- free-standing TiO2(110) thin film (rutile, P42/mnm, 4 cation layers), under +2% biaxial strain, clean surfaces: one-shot HSE06 on r2SCAN+rVV10 orbitals and geometries (remark: not checked against measurements; these methods wrongly put other TiO2 phases below rutile) energy relative to the bulk rutile (P42/mnm) phase without strain 204.0 meV per cation, energy of the equally strained crystal that it was cut from relative to the bulk rutile (P42/mnm) phase without strain 57.7 meV per cation